## MoAl5 in R-3c, no. 167, In-for-Mo substitution, 1 in 8
r2SCAN results
substitution energy: 3.96 eV

## Rh9Co2Zn in P4/mmm, no. 123
optPBE-vdW results
density of states within about 0.4 eV of the Fermi level: 1.317 states/eV per atom
spin polarisation near the Fermi level: -5.71 %
largest spin moment on one atom: 1.805 μB

## Sc3CAs in Cmcm, no. 63
r2SCAN results
formation energy: -1.06 eV/atom

## InAlBAs3 in Pm
r2SCAN results
volume: 21.3 Å³/atom

## NbOCl2Br in C2, no. 5, Te-for-Br substitution, 1 in 6
r²SCAN+D3(BJ)-ATM results
net spin moment of the cell: 1 μB
largest spin moment on one atom: 0.549 μB

## NbMoPd4 in Pmmm, (110) surface, 6.8 Å film
PBEsol results
work function: 4.96 eV

## HfAuCu4 in F-43m, no. 216
HSE06 results
density of states within about 0.4 eV of the Fermi level: 0.341 states/eV per atom

## ordered Mg0.25Cd0.5Hg0.25Se in I-42m, no. 121
r2SCAN results
formation energy: -0.81 eV/atom